First-principles data

Task: estimate the r2SCAN+rVV10 result for SiCl<sub>4</sub> on clean Re(0001) (undissociated, 0.95 molecules/nm²) (remark: at best metastable, as a reacted form is lower in r2SCAN+rVV10).
Answer: minimum Cl-Re distance between adsorbate Cl and surface Re 2.84 Å and largest Si-Cl bond length change, adsorbed minus free molecule 0.014 Å